First-principles data

crystal  system  theory  remark  Hf 4f7/2 relative binding energy (substrate line set to zero) [eV]
a-HfO2 (6.7 OH/nm²)  surface Hf atom (bonded to 6 O and H, and to Si of the adsorbate; 1.6 Å below the adsorbate-free surface's top heavy atom) beside intact adsorbed SiH2, coverage = 0.84/nm2  PBEsol ΔSCF on r²SCAN+rVV10 geometries  its lab check passed, but had no case like this; one small patch, and a learned potential made the glass; at best metastable, as a reacted form is lower; a bond of the surface opens; less sure for a transition metal in a compound  -0.41